Simulation summary

We ran PBE+D3(BJ) on defect chalcopyrite cadmium gallium telluride (I4̄) and found that its hole effective mass (harmonic mean over directions) is 0.203 mₑ.
When GaB₅As₆ (Pmm2) (uniaxial strain ε = -3% along [001]) is calculated with MACE-MPA-0 (machine-learned potential), the atomic volume is 14.9 Å³/atom.
We ran vdW-DF on RuCu₃ (P4/mmm) (under +4.5% shear between [110] and [001]) and found that its average DOS within approximately ±0.2 eV of the Fermi level is 0.873 states/eV per atom, its avg. Fermi velocity v_F is 3.966 10⁵ m/s, its E_strain is 6.248 meV atom⁻¹ and its tangential stress is 3.372 GPa.
We ran DFT-PBEsol on cotunnite (PbCl2) (Pnma) (+2.25% biaxial strain in the (010) plane) and found that its E_strain is 1.982 meV atom⁻¹ and its average in-plane stress (tensile positive) is 0.710 GPa.
We ran WC on ilmenite-type magnesium metastannate ((0001) biaxial strain, ε = -0.5%) and found that its theoretical minimum direct band gap is 2.608 eV.
When silver chromium disulfide (AgCrS₂) (R3m) (ferromagnetic configuration) is calculated with AM05, the net magnetic moment μ is 0.75 μB/atom.
When Na₂ReMoO₆ (R3̄) is calculated with MACE-MPA-0 (machine-learned potential), the compression modulus is 117 GPa.
We ran DFT-PBE on LaLuSc₂O₆ (P3̄m1) (+1% biaxial strain parallel to (0001), zero out-of-plane strain) and found that its hole effective mass (harmonic mean over directions) is 1.890 mₑ, its E_strain is 2.791 meV atom⁻¹ and its average in-plane stress (tensile positive) is 3.277 GPa.
We ran DFT-PBE on a nanosheet of Sn₃GeS₈ (uniaxial strain ε_xx = +3%, x ∥ shortest lattice vector) (remark: doubtful) and found that its hole effective mass (harmonic mean over directions) is 0.786 mₑ.
When potassium tetrafluoroiodate(III) (KIF₄) (I4/mcm) is calculated with DFT-PBEsol, the static ε_r is 5.9.
We ran MACE-MPA-0 (machine-learned potential) on In2ClBr (P4/mmm) and found that its E_f is -0.81 eV atom⁻¹.
We ran PET-OMAD-S (machine-learned potential) on SiGe₂N₄ (P2₁/m) ((001) biaxial strain, ε = +0.5%) and found that its E_strain is 0.693 meV atom⁻¹ and its average in-plane stress (tensile positive) is 1.847 GPa.
When RuBi2FeO6 (R3) is calculated with PET-OMat-S (machine-learned potential), the min. optical phonon freq. at Γ (imag. as negative) is 84.96 1/cm.
When ErCo₆Ga₆ (Immm) is calculated with DFT-PBE, the E_f is -0.33 eV atom⁻¹.
When B1 scandium monoantimonide is calculated with DFT-r2SCAN, the average DOS within approximately ±0.2 eV of the Fermi level is 0.143 states/eV per atom.
When Na₅Mn₇O₁₆ (P2/m) is calculated with PBE+U, the atomic volume is 11.7 Å³/atom.
We ran PBE0@PBE on LiAsO2 (R-3m) (on the lattice of LiSbO2) and found that its theoretical band gap is 2.20 eV.
When Y2ScInN4 (R-3m) is calculated with MACE-MPA-0 (machine-learned potential), the compression modulus is 167 GPa.
We ran r²SCAN+SOC on PbSiGe2 (P-4m2) (remark: doubtful: it includes the strain energy of another functional's geometry) and found that its E_f is 0.23 eV atom⁻¹.
When LiMgH₂ (P4/mmm) (with the lattice vectors of LiZnH₂) is calculated with DFT-r2SCAN, the theoretical band gap is 0.00 eV.
We ran SevenNet-l3i5+D3(BJ) (machine-learned potential) on Ga₄Se₃S (P3m1) ((0001) biaxial strain, ε = -3.6%) and found that its atomic volume is 22.6 Å³/atom.
We ran MACE-MPA-0 (machine-learned potential) on PbSn3O8 (Cmmm) and found that its compression modulus is 159 GPa.
We ran DFT-r2SCAN on Sr₂SnPbO₆ (P4/mmm) and found that its atomic volume is 14.2 Å³/atom.
When Mg₂TiGeO₆ (R3) (under uniaxial strain of +1% in the [0001] direction, other dimensions fixed) is calculated with DFT (LDA), the nearest-neighbor distance averaged over all atoms is 1.893 Å, the min. Mg–1NN distance is 2.022 Å and the maximum distance from Mg to its first-shell neighbors is 2.156 Å.